Computed values

With DFT (PBEsol), we obtain for ScAlN2 in R-3m (shear strain of +2.25% between the [1-100] and [11-20] directions) a strain energy of 2.719 meV/atom and a shear stress component of 3.982 GPa.